Computed values

HSE06 on r2SCAN geometries predicts that an O atom (bonded to 1 In, 1 Ga and 1 Zn; 3.51 Å from the defect) at an O vacancy holding one H (charge -1; as H on metal; the missing O was bonded to 3 In; nearest metals In at 1.9 Å, In at 2.0 Å, In at 2.2 Å, Zn at 3.0 Å and In at 3.1 Å) in a-InGaZnO4 (remark: such values missed their lab check; a learned potential made the glass; it may ionize in a larger cell; metals trap two of the electrons, and in HSE06 such forms are almost never as stable as charge +1) has a nuclear quadrupole coupling constant C_Q of ¹⁷O of 4.73 MHz.